DFT results

r2SCAN meta-GGA predicts that orthorhombic NbTaW2Si2 [Fmm2] has an average volume per atom of 15.2 Å³ per atom.